[DFT-HSE06] HfO₂ (Pca2₁), complex of a substitutional N impurity at the O site and a substitutional N impurity at the O site, charge +3, spin 1/2, on the O site with 3 Hf at a mean 2.10 Å and the O site with 4 Hf at a mean 2.18 Å, about C1 symmetry, nucleus: O with 3 Hf at 1.96 to 2.12 Å, 3.06 Å from the atom with the most spin (remark: the electron may be partly the host's own): principal ¹⁷O hyperfine value (smallest in size) = 1.57 MHz, principal ¹⁷O hyperfine value (middle in size) = 2.05 MHz, principal ¹⁷O hyperfine value (largest in size) = -9.61 MHz, core-polarization part of the isotropic ¹⁷O hyperfine coupling = 3.15 MHz
[DFT-HSE06] sapphire (Al₂O₃), complex of a substitutional Zn impurity at the Al site and a substitutional C impurity at the Al site, charge +2, spin 1, about C1 symmetry, nucleus: O with 2 Al at 1.86 to 1.90 Å and 1 Zn at 1.96 Å, with the most spin: principal ¹⁷O hyperfine value (smallest in size) = 32.4 MHz, principal ¹⁷O hyperfine value (middle in size) = 34.9 MHz, principal ¹⁷O hyperfine value (largest in size) = -147 MHz, core-polarization part of the isotropic ¹⁷O hyperfine coupling = 51.6 MHz
[DFT-HSE06] ordered Hf₀.₅Zr₀.₅O₂ (Pc), substitutional Ag impurity at the Hf site, polar orthorhombic phase, Hf and Zr in alternate (001) planes, charge 0, spin 1/2, about C1 symmetry, nucleus: O with 1 Ag at 2.06 Å, 2 Zr at 2.15 to 2.31 Å and 1 Hf at 2.19 Å, 2.64 Å from the atom with the most spin: principal ¹⁷O hyperfine value (smallest in size) = -1.37 MHz, principal ¹⁷O hyperfine value (middle in size) = -1.65 MHz, principal ¹⁷O hyperfine value (largest in size) = -10.5 MHz, core-polarization part of the isotropic ¹⁷O hyperfine coupling = 2.30 MHz